[RPBE on r²SCAN+rVV10 geometries] single Ni atom on a freestanding 1L graphene sheet with no defects (remark: not checked against measurements): barrier to pass through the sheet from where it lands = 7.92 eV
[PBEsol + Boltzmann transport with a constant mean free path] LiCaGe2 (space group Pnma), DFT-r2SCAN optimised structure, b0 < a0 < c0 (remark: the same calculation in r2SCAN missed its lab check; so anisotropic that a polycrystal's value can lie far from the mean): ordinary weak-field Hall coefficient at 295 K (negative if electron-like) (field along a) = 4.38 ×10⁻¹⁰ m³/C, ordinary weak-field Hall coefficient at 295 K (negative if electron-like) (field along b) = 10.2 ×10⁻¹⁰ m³/C, ordinary weak-field Hall coefficient at 295 K (negative if electron-like) (field along c) = 6.75 ×10⁻¹⁰ m³/C, ordinary weak-field Hall coefficient at 295 K (negative if electron-like) (averaged over directions) = 7.10 ×10⁻¹⁰ m³/C
[CCSD(T)//ωB97X-D3(BJ)] reaction Ni(NH2)2(g) + e⁻ → Ni(NH2)(g) + NH2⁻(g) (remark: not checked against measurements; spin-contaminated): thermochemical threshold energy at 0 K = 2.65 eV
[optB88-vdW//rev-vdW-DF2] CH3C-covered Al-terminated Al3Ta(110), supercell area of 1.4 nm² (remark: not checked against measurements; the surface itself rearranges; lies above a mixture of thinner and denser layers in rev-vdW-DF2): mean formation energy per adsorbate (8.6 per nm², against CH4(g) and H2(g)) = 2.50 eV
[r²SCAN+rVV10] SOCl2 adsorbed on bare monoclinic ZrO2(-111), coverage 0.75 per nm², intact (remark: at best metastable, as a reacted form is lower in r2SCAN+rVV10): net Bader charge on the adsorbate = -0.24 e, vacuum level shift on adsorption = 1.22 eV
[binary-encounter-Bethe (BEB) theory on Hartree-Fock orbitals with an ωB97M-V threshold] gaseous RuMeF, name: fluoro(methyl)ruthenium (remark: not checked against measurements; Hartree-Fock's electronic state may differ from DFT's): total electron-impact ionization cross section at 10 eV = 0.0635 Å², total electron-impact ionization cross section at 12 eV = 0.285 Å², total electron-impact ionization cross section at 15 eV = 0.886 Å², total electron-impact ionization cross section at 20 eV = 2.67 Å², total electron-impact ionization cross section at 30 eV = 5.34 Å², total electron-impact ionization cross section at 50 eV = 7.67 Å²
[HSE] β-Ga2O3 (space group C2/m), Li on Ga's site next to N on O's site, in its lowest form at each charge (remark: the supercell may bias an open shell's anisotropy; not checked against measurements): transition level above the valence band top at a hydrostatic volume change of -1.5% (+3/+2) = 1.795 eV, transition level above the valence band top at a hydrostatic volume change of +1.5% (+3/+2) = 1.943 eV, transition level above the valence band top at -2% biaxial strain in the (001) plane (+3/+2) = 1.819 eV, transition level above the valence band top at +2% biaxial strain in the (001) plane (+3/+2) = 1.848 eV, transition level above the valence band top at -1% strain under uniaxial stress along [100] (+3/+2) = 1.879 eV, transition level above the valence band top at +1% strain under uniaxial stress along [100] (+3/+2) = 1.857 eV
[RPBE//r²SCAN+rVV10] α-quartz SiO2(0001) with 9.7 OH per nm², all in geminal Si(OH)2 pairs, etch step (*O)2Si(OH)2 + HBr(g) → (*O)2SiBr(OH) + H2O(g) (HBr replacing OH), 1.44 nm² supercell (remark: not checked against measurements): adsorption energy before reaction (negative if bound) = 0.10 eV, reaction energy (from the separated reactants to the separated products) = 0.59 eV, reaction energy (from the separated reactants to the adsorbed products, before desorption) = 0.72 eV, desorption energy of the gaseous product = -0.13 eV
[scalar-relativistic MP2] isolated C⁰–Mn⁰ atom pair, spin-polarized (unrestricted), lowest state found (remark: unlike r2SCAN's): net number of unpaired spins (0.7 Å apart) = 1, net number of unpaired spins (0.9 Å apart) = 1, net number of unpaired spins (1 Å apart) = 1, net number of unpaired spins (1.3 Å apart) = 1, net number of unpaired spins (1.4 Å apart) = 1
[rev-vdW-DF2] Ta(NMe2)5 adsorbed on bare Rh(111), coverage 1.01 × 10¹⁴ cm⁻², molecular state (remark: at best metastable, as a reacted form is lower in r2SCAN+rVV10): shortest bond from adsorbate Ta to surface Rh = 2.74 Å
[r²SCAN-D4//ωB97X-D3(BJ)] the gas-phase dissociation PhCF3 → Ph + CF3, parent molecule: trifluoromethylbenzene (remark: not checked against measurements): bond dissociation energy at 0 K = 4.35 eV
[RPBE//rev-vdW-DF2] c-CH2CH2CH2CH2CH2CH2CHCH/Cu(111) (remark: the same calculation in rev-vdW-DF2 missed its lab check): adsorption energy (negative if bound) = 0.32 eV, formation energy (against CH4(g) and H2(g)) = 8.39 eV